According to hybrid DFT (HSE06), the O-site N dopant in a-InGaZnO4 (3 K/ps quench) (Fermi level at the CB minimum, reservoirs ½N2 and ½O2) (remark: a learned potential made the glass; not checked against measurements, and a related check on crystals missed) has a std. dev. of formation energy over sites, q = +1 of 0.37 eV and a std. dev. of formation energy over sites, q = -1 of 0.28 eV. At the DFT (r2SCAN) level, a Ge dopant on a Zn site in zinc-blende ZnS (F-43m, #216) (global-minimum configuration found for each charge state) (remark: not checked against measurements) shows an Ω_rel for q = +2 with EF at the valence-band maximum of 10.8 Å^3, a relaxation volume in charge state +2 with the Fermi level at the conduction band minimum of 29.6 Å^3, a ∂E^f/∂ε_biax, (001) plane, tensile ε > 0, q = +2, EF = VBM of -43 meV/% and a strain coefficient of the formation energy for uniaxial stress along [110], tension positive, charge state q = +2, EF = VBM of -22 meV/%.